formula  symmetry  case  functional  remark  result  experimental value
brookite TiO₂  -  [100]–[001] shear strain: +2.25%  r2SCAN+D3(BJ)-ATM  -  strain energy 1.870 meV/atom; τ 2.497 GPa  -
PtZr₃Se₈  P3̄m1  -  rVV10  -  DOS near E_F (about ±0.4 eV) 0.190 states/eV per atom  -
NiPdMg₂  P4/mmm  -  WC  doubtful  mean Fermi speed 5.692 10⁵ m/s  -
W₂ZrSi₆  C222  -  r2SCAN  -  D_calc 8.097 g cm⁻³; avg. NN distance r_NN 2.551 angstrom; cell parameter a 4.823 angstrom; unit-cell edge length b 8.167 angstrom; lattice constant c 6.532 angstrom; ⟨d_NN⟩ (W site, 10-fold coordination) 2.682 angstrom  -
PdNbGe  P6₃mc  -  HSE06  -  DOS near E_F (about ±0.2 eV) 0.389 states/eV per atom  -
ordered Ba₂Si₀.₅Ge₀.₅S₂Se₂  Pm  -  vdW-DF2  -  formation energy per atom -1.6 eV atom⁻¹  -
Ca2SnO4  Pbam  +1.5% biaxial strain in the (001) plane  rigid-ion Morse (force field)  without LO-TO splitting  highest optical phonon frequency at Γ 706 cm⁻¹  -
B27 TiSi  -  [100]–[010] shear strain: +3.38%  r2SCAN  without LO-TO splitting  highest optical phonon frequency at Γ 470 cm⁻¹  -
GaVO4  Cmcm  -  PET-MAD-S 1.6+D3(BJ) (machine-learned potential)  -  bulk elastic modulus 111 GPa  -
TiS  P63/mmc  -2.4% biaxial strain in the (10-10) plane  r2SCAN  -  mean Fermi speed 2.941 10⁵ m/s; strain energy 13.87 meV/atom; ⟨σ_∥⟩ (tension positive) -6.675 GPa  -
ordered Sc₂S₂Te₀.₅Se₀.₅  C2/m  -  PBEsol  -  formation energy per atom -1.8 eV atom⁻¹  -
LaGaCO  R-3m  -  r2SCAN  -  lowest optical-branch frequency at the BZ center (negative for an imaginary mode) 77.81 cm⁻¹  -
AlB2  P6/mmm  -  LDA  -  DOS near E_F (about ±0.4 eV) 0.122 states/eV per atom; Voigt–Reuss–Hill shear modulus 129.7 GPa; E_Hill 319.1 GPa; elastic constant C11 585.3 GPa; elastic constant C12 101.9 GPa; elastic constant C13 4.42 GPa  Young's modulus 412 GPa
Mg₃Rh₂Ba  P6/mmm  -  SevenNet-0 (machine-learned potential)  doubtful: it relaxed to a cell whose proportions differ from the given one's by over 8%  formation energy per atom -0.3 eV atom⁻¹  -
zinc-blende BeS  F-43m  -1.5% biaxial strain in the (111) plane, other dimensions held  PET-OMat-S (machine-learned potential)  -  strain energy 5.007 meV/atom; ⟨σ_∥⟩ (tension positive) -3.816 GPa  -
Ga3Al2BP6  P3m1  -  GFN1-xTB (tight binding)  -  Voigt–Reuss–Hill shear modulus 39.10 GPa; E_Hill 100.5 GPa; elastic constant C11 130.5 GPa; elastic constant C12 56.67 GPa; elastic constant C13 41.79 GPa; elastic constant C33 160.5 GPa  -